At the r2SCAN meta-GGA level, F_C substitutional defect at a 90° Shockley partial with Si core in SiC (space group F-43m) (Burgers vector 1/6⟨112⟩, line along ⟨110⟩, glide plane (111), core structure: glide set, with the double-period reconstruction, one defect per 12.3 Å of line) (remark: an electronic state is unsure) shows a shortest interatomic distance from F in the bulk crystal (charge state +2) of 1.79 Å, a Lowdin charge of F, bulk defect in charge state +2 of -0.43 e and a Hirshfeld moment on the F atom in the bulk crystal (q = +2) of 0.05 μB.
At the transition-state theory on r2SCAN+rVV10 level, the reaction O-SiH2(NEt2)* + H2O2 → O-SiH2(OOH)* + HNEt2 (co-reactant's ligand exchange; following O-H* + SiH2(NEt2)2 → O-SiH2(NEt2)* + HNEt2; the grafted Si is bonded to one O of the surface) on α-cristobalite SiO2(101) with a single-silanol density of 4.9 nm⁻² (1.63 nm² cell) (remark: this method missed its lab check on barriers; other bonds change too) shows a base-10 logarithm of the forward reaction rate (s⁻¹ per vacant site) for the gaseous reactant at 1 Torr and 200 °C of 4.7, a base-10 logarithm of the forward reaction rate (s⁻¹ per vacant site) for the gaseous reactant at 1 Torr and 300 °C of 4.2, a base-10 logarithm of the forward reaction rate (s⁻¹ per vacant site) for the gaseous reactant at 1 Torr and 400 °C of 3.8, a base-10 log of the elementary-step rate constant, in s⁻¹, from the adsorbed initial state at 100 °C of 9.2, a base-10 log of the elementary-step rate constant, in s⁻¹, from the adsorbed initial state at 200 °C of 9.9 and a base-10 log of the elementary-step rate constant, in s⁻¹, from the adsorbed initial state at 300 °C of 10.4.
At the r2SCAN on HSE06 geometries level, chromium incorporated on the hafnium sublattice in ordered Hf0.5Zr0.5O2 (space group Pc) (polar orthorhombic phase, Hf and Zr in alternate (001) planes, charge -2, spin 2, about C1 symmetry, nucleus: Hf with 7 O at 2.04 to 2.29 Å, 3.69 Å from the atom with the most spin) shows a site spin magnetisation (Voronoi-cell integration) of 0.007 electrons.
At the PBEsol ΔSCF on r2SCAN+rVV10 geometries level, a Cl atom (bonded to Hf; one of 2 alike) of intact adsorbed HfCl4 on bare zinc-blende ZnS(110) (coverage 0.82 per nm²) (remark: its lab check passed, but had no case like this) shows a Cl 2p3/2 binding energy (referenced to the vacuum level of the adsorbate-free surface, calibrated to one measured line) of 204.19 eV.
According to HSE06 on r2SCAN+rVV10 geometries, anatase TiO2:Gd,F (1 Gd replacing Ti, 1 F replacing O, 16-formula-unit cell) (lowest arrangement found, stress-free, space group Pm) (remark: not checked against measurements; functionals give different space groups; 4f levels left out) has a calculated band gap of 3.70 eV.
According to HSE06 ΔSCF, a Zn atom (bonded to 2 O at 2.07 to 2.19 Å and 1 Hf at 3.23 Å; 1.7 Å from the defect's centre; 1.9 Å into the amorphous HfO2 from the interface) at an O vacancy (charge 0; 3.1 Å into the amorphous HfO2 from the interface) in a stack of non-crystalline HfO2 layer over a non-crystalline InGaZn4O7 underlayer (remark: atoms' shifts narrowly missed their lab check; one small model of the interface; includes a wider rearrangement of the stack) has a ΔEB(Zn 2p) relative to the same atom in the defect-free system of -0.53 eV.
At the r2SCAN+rVV10 level, the reaction Bi (adatom) + As (top layer) → Bi (top layer) + As (adatom) (incorporation of an adatom) on InAs(110) clean surface (1.57 nm² cell) shows an average Bi adatom–substrate bond length of 3.04 Å and a ⟨r⟩ of the Bi–host bonds with Bi embedded in the topmost layer of 2.91 Å.
According to DD-RSH-CAM, bismuth incorporated on the selenium sublattice in cristobalite-like GeSe2 (space group I-42d) (remark: this method missed its lab check) has a minimum stable charge state of -1 e.
According to r2SCAN meta-GGA, a Ga atom (bonded to 6 O; to 5 O without the defect; 2.45 Å from the defect) at interstitial H (charge +1; as a hydroxyl; nearest metals Ga at 2.4 Å, In at 2.6 Å, In at 2.7 Å, Zn at 2.8 Å and In at 3.0 Å) in amorphous indium gallium zinc oxide with an atomic ratio of In:Ga:Zn = 3:1:1 (remark: such values missed their lab check; a learned potential made the glass) has a ⁷¹Ga quadrupole coupling C_Q (eQV_zz/h) of -19.2 MHz and a quadrupolar asymmetry parameter ηQ of 0.33.
According to RPBE//r2SCAN+rVV10, the etch step *In + *AsH2 + HBr(g) → *In-Br + AsH3(g) (HBr turning AsH2 into AsH3; once the site has reacted with 2 HBr) on clean InAs(110) (1.57 nm² cell) (remark: not checked against measurements) has an E_ads of the reactant (negative if bound) of 0.06 eV, a reaction energy ΔEr (free reactants → free products) of -0.72 eV, a reaction energy from separated reactants to separated products at the most favorable site found of -1.03 eV and a ΔE (separated reactants → adsorbed products) of 0.02 eV.
At the PBE0-D3(BJ)//ωB97X-D3(BJ) level, the gas-phase formation of GeCl2F2 and HCl from GeCl3F and HF by protonolysis (remark: the same calculation in ωB97M-V missed its lab check on activation energies) shows an enthalpy of the singlet transition state relative to the separated reactants at 298 K of 91.8 kJ/mol.
According to BEEF-vdW on rev-vdW-DF2 geometries, an ordered monolayer of the amine C10H6F17N (R-NH2 → RNH2*, R = 1H,1H,2H,2H-perfluorodecyl) on bare tetragonal SrTiO3(001), SrO-ended (remark: this kind of calculation missed its lab check) has a SAM packing density with the lowest energy per adsorbate (1.65 vs 2.2 vs 3.3) of 1.65 molecules/nm².
According to ωB97X-D3(BJ), the post-reactive complex for RuHCl(CO)3 + SiH4 → RuH2(CO)3 + SiH3Cl (ligand exchange, gas phase) (singlet) has a relative entropy at 298 K and 1 bar (vs. separated reactants) of -154.1 J/(mol K), a length of the additional Ru-Si bond between the two reactants of 2.48 Å, a Ru-Si Mayer bond order (extra bond between the reactants) of 0.62, a length of the additional Ru-H bond between the two reactants of 1.71 Å, a Ru-H Mayer bond order (extra bond between the reactants) of 0.44 and a total Hirshfeld charge of the reactant 1 fragment of 0.02 e.
According to DD-RSH-CAM, beryllium incorporated on the aluminum sublattice in ordered In0.25Al0.75As (space group P-43m) (an ordered alloy) (remark: this method missed its lab check) has a maximum stable charge state, q_max of 0.00 e and a minimum stable charge state of -1 e.
At the r2SCAN+rVV10//rev-vdW-DF2 level, the reaction Si(CH3)2(CHCH2)* → Si(CH3)2* + CH2CH* on Al/Cu-terminated η2-CuAl(001) (axes b < c < a) (remark: the same calculation in rev-vdW-DF2 missed its lab check) shows an Ea from the adsorbed reactant of 1.62 eV.
According to r2SCAN+rVV10, a shorted capacitor of polar (Pca21) Hf0.5Zr0.5O2 (111) between Rh(111) electrodes (6 cation planes thick, ordered alloy, fcc Rh strained to fit the film, abrupt single-domain model, polarization counted from cubic fluorite, with 1/2 O added for each outermost cation at its top interface, polarized toward the top interface) (remark: not checked against measurements) has a change in the top electron barrier on going from the stoichiometric to the off-stoichiometric interface of 0.68 eV.
According to rev-vdW-DF2 on r2SCAN+rVV10 geometries, a single Si atom on free-standing monolayer 1H-MoS2 with two S vacancies, one per face, as close together as possible (remark: r2SCAN+rVV10 missed the one such barrier measured; bonds of the sheet break open; only between two bound sites, not for getting free; assumes that the spin changes freely; partly strain, at r2SCAN+rVV10's lattice constant) has a penetration barrier through the sheet from the landing site of 2.75 eV.
At the HSE06 hybrid DFT level, V_As close to the interface of Al2O3 and As-terminated In0.5Ga0.5As(001) (1.1 Å into the In0.5Ga0.5As from interface 1, the upper As-terminated (001) face of In0.5Ga0.5As against Al2O3, at a site bonded to 1 Al + 1 Ga + 1 In) (remark: one site in one model; one charge is only metastable; not converged with the cell's size; this method missed its lab check) shows a position of the vertical +2 → +3 level above the top of the valence band of In0.5Ga0.5As of -0.03 eV, an E(q = +3, geometry of q = +2) − E(q = +3, relaxed geometry) of 0.57 eV and a configuration-coordinate difference ΔQ between the +3 and +2 charge states of 8.0 amu^½ Å.
According to HSE06 on r2SCAN geometries, ZnO:Ce (P63mc, [Ce] = 1.2×10²¹ cm⁻³, 2.78% of Zn sites) (periodic array of neutral dopants, at the undoped r2SCAN lattice, site symmetry m, no spin-orbit coupling) (remark: not checked against measurements; another form is close in energy, and other methods may prefer it) has an εF − εc for rigid undoped-host bands at matched electron concentration of 1.175 eV and a rigid-band density of states at the Fermi level of the undoped host at the same electron concentration of 1.9e+21 per eV per cm³.
According to r2SCAN+rVV10, ML HfOBr2 (structure type: NbOI2) (relaxed from a polar start) (remark: it has no polar well; another form is lower than the polar one) has a cell length along the metal-oxygen chain axis of 3.931 Å, a lattice constant along the halogen-bridged axis of 7.673 Å and a metal-metal distance alternation across the halogen bridges, long minus short of 0.000 Å.
According to LAK on r2SCAN geometries, a Ga atom (bonded to 4 O; 3.50 Å from the defect) at an O vacancy (charge +2; the missing O was bonded to 1 In and 3 Zn; nearest metals Zn at 2.0 Å, Zn at 2.0 Å, In at 2.4 Å, Zn at 2.5 Å and Zn at 2.9 Å) in amorphous indium gallium zinc oxide with an atomic ratio of In:Ga:Zn = 1:3:6 (remark: such values missed their lab check; a learned potential made the glass) has a ⁷¹Ga quadrupole coupling C_Q (eQV_zz/h) of -8.3 MHz.
At the PBEsol on HSE06 geometries level, titanium incorporated on the lanthanum sublattice in hexagonal La2O3 (charge +2, spin 1/2, about Cs symmetry, nucleus: Ti with 4 O at 1.82 to 1.84 Å, part of the defect, 3.32 Å from the atom with the most spin) (remark: transition-metal guests' couplings missed their lab check) shows a ⁴⁷Ti isotropic hyperfine coupling constant of -0.11 MHz and a ⁴⁷Ti anisotropic hyperfine coupling b (A∥ = a + 2b) of -0.20 MHz.
According to B3LYP-D4/C-PCM, the second intermediate in the aqueous cleavage of the Si-Ge bond of Si(GeH3)(OH)2-GeH3 (a cluster model of SiGe) by HF2⁻ (2 further explicit waters, etchant at 1 mol/L, associative path; at this point: with the bond broken and a new group on the center) has a r(Si–Ge_leaving) of 4.298 Å, a length of the new Si-F bond of 1.627 Å and an angle subtended at the central atom by the added group and the leaving group of 101 °.
At the LAK on r2SCAN geometries level, an In atom (bonded to 5 O; to 6 O without the defect; 2.65 Å from the defect) at an O vacancy (charge 0; the missing O was bonded to 4 In; nearest metals In at 1.9 Å, In at 2.3 Å, In at 2.5 Å, In at 2.7 Å and Zn at 3.1 Å) in non-crystalline In-Zn oxide of metal composition In:Zn = 5:1 (remark: such values missed their lab check, which had only other elements; a learned potential made the glass; it may ionize in a larger cell) shows a C_Q (e²qQ/h) of ¹¹⁵In of 272 MHz.
At the HSE06 on r2SCAN geometries level, an ordered alloy with C substituting for 1 of 8 In atoms in InP (space group F-43m) (neutral In7CP8 cell of symmetry R3m, in tension along [111], other stresses relaxed) (remark: the cell distorts with no load, and only one orientation of that was followed; on a coarse k-mesh that may miss the band edges) shows an E_LUMO − E_HOMO at the r²SCAN σ_max (0 in case of carrier doping by the impurity) of 0.00 eV.
According to r2SCAN+rVV10, single-layer NbOI2-type TaOBrI in which Br and I occupy alternate bridge sites and each short metal pair straddles a bridging Br (in a form with no polar shift, on the polar form's lattice) (remark: not checked against measurements; it has no polar well) has an energy relative to the polar phase of 0.0 meV per 8-atom cell.
According to DFT (PBEsol), Nb randomly substituted for Sc in Al3Sc (space group Pm-3m) (5.8 per 100 lattice sites, or 23% of the Sc sites) has a d_min(Nb–Nb) of 4.01 Å, a shortest Nb–Sc distance of 4.00 Å, a shortest Nb–Al distance of 2.81 Å, a d_min(Sc–Sc) of 4.01 Å, a shortest Sc–Al distance of 2.84 Å and a d_min(Al–Al) of 2.80 Å.
At the HSE06 hybrid DFT level, aluminum incorporated on the silicon sublattice adjacent to magnesium incorporated on the silicon sublattice in β-Si3N4 (charge 0, spin 1/2, about C1 symmetry, nucleus: N with 2 Si at 1.65 to 1.66 Å and 1 Mg at 1.91 Å, 3.11 Å from the atom with the most spin) shows an a_iso(¹⁴N) of 1.82 MHz, a nitrogen-14 anisotropic hyperfine parameter (A∥ − a)/2 of 1.97 MHz, a ¹⁴N nuclear quadrupole coupling constant of 1.30 MHz, an electric field gradient asymmetry parameter of 0.40, a site spin magnetisation (Voronoi-cell integration) of 0.036 electrons and a Ns↑ − Ns↓ in the atom's PAW sphere of 0.001 electrons.
At the PBE0-D3(BJ)/SMD//B3LYP-D4 level, Si–Ge bond cleavage in Si(GeH3)3-GeH3 (SiGe cluster model) by OH⁻ and N(CH3)4⁺ in aqueous solution (3 further explicit waters, etchant at 1 mol/L, its parts already together, associative path) (remark: this method missed its lab check; ωB97M-V's barriers for Ge and SiGe are far above those from measured etch rates) shows an overall free-energy barrier ΔG‡ (25 °C, largest climb from the reactants or any earlier minimum) of 57.1 kJ/mol and a log10 of the Eyring rate constant per bond (s⁻¹) at 25 °C and 1 M preassociated etchant of 2.8.
According to ωB97M-V//ωB97X-D3(BJ), the gas-phase dissociation BPhCl2⁺ → BCl2 + Ph⁺ (remark: not checked against measurements) has a ΔE_diss(0 K) of 4.04 eV.
At the ωB97X-D3(BJ) level, the transition state of the gas-phase silylation MoO2(acac)2 + SiH2Cl2 → MoO2(SiHCl2)(acac) + Hacac (singlet path; Hacac: acetylacetone (enol), acac: acetylacetonate) shows a Mo···O separation in the bond undergoing cleavage of 2.05 Å, a Mayer bond order of the breaking Mo–O bond of 0.45, a H···Si separation in the bond undergoing cleavage of 2.29 Å, a Mayer bond order of the breaking H–Si bond of 0.25, a r(Mo–Si) for the bond being formed of 3.45 Å and a Mayer bond order (MBO) of the Mo–Si bond being formed of 0.18.
At the HSE06 hybrid DFT level, interstitial H near the interface of SiO2 on Si(001) subjected to 1.5% biaxial tensile strain (1.2 Å into the amorphous SiO2 from interface 1, bonded to 1 Si at charge +1, bonded to 1 H at charge -1) (remark: one site in one model; one charge is only metastable; includes a wider rearrangement of the stack; its rebonding leaves an atom further out short of a bond; the H stays a proton, with its electrons on the stack's own atoms; this method missed its lab check; includes rebonding) shows an ε_vert(0→+1) − EV(Si) of 0.20 eV, an E(q = +1, geometry of q = 0) − E(q = +1, relaxed geometry) of 1.05 eV and a configuration-coordinate difference ΔQ between the +1 and 0 charge states of 11.2 amu^½ Å.